DFT results

Q: What does r²SCAN+rVV10 give for LaSb4Y3 in Cmmm?
A: The first-neighbor distance r(Y–Sb) is 3.08 Å and the first-neighbor distance r(La–Sb) is 3.19 Å.